DFT results

Formula  Symmetry  Case  Functional  Remark  Result
ordered Hf0.5Zr0.5O2  Pc  interstitial H atom (H_i), spin magnetic moments of 0 and 1 μB in charge states +1 and 0, respectively  DD-r2SCAN  one charge is never the lowest (negative U); the host also self-traps holes; such values missed their lab check  emission width at 0 K (hole capture at charge 0) 0.66 eV
baddeleyite (zirconia)  -  Re atom occupying a Zr lattice site (Re_Zr), spin magnetic moments of 1 and 2 μB in charge states +2 and +1, respectively  DFT (r2SCAN)  such values missed their lab check  emission width at 0 K (electron capture at charge +2) 0.53 eV
InGaZnO4  P2/m  Au on Ga's site, with its cations ordered, net spin 1 μB at charge +1 and 0 μB at charge 0  DD-r2SCAN  such values missed their lab check  emission width at 0 K (electron capture at charge +1) 0.45 eV
α-gallium nitride  -  Ir atom occupying a Ga lattice site (Ir_Ga), spin magnetic moments of 2 and 3 μB in charge states 0 and -1, respectively  DD-r2SCAN  such values missed their lab check  emission width at 0 K (hole capture at charge -1) 0.37 eV